Computed values

neutral complex [Al(C2H5O7P2)(H2O)4] in water, octahedral, singlet, ligand bound by 2 phosphoryl O, protonated at alcohol O and phosphoryl O; ligand, in any protonation state: 1-hydroxyethane-1,1-diphosphonate
functional: ωB97M-V/SMD//B3LYP-D4 with no outer waters
intrinsic atomic orbital (IAO) charge of the Al atom: 1.47 e
intrinsic atomic orbital charge on the 1-hydroxyethane-1,1-diphosphonate ligand: -2.13 e
average net charge per water ligand from IAO population analysis: 0.17 e
IAO partial charge of the most positively charged hydrogen atom: 0.452 e